Calculated properties

DFT-PBEsol run on WGe2 in I4/mmm, neutral W vacancy, 48-atom cell finished: mean outward shift of the defect site's first shell of neighbours = -0.052 Å, largest shift of a host atom = 0.062 Å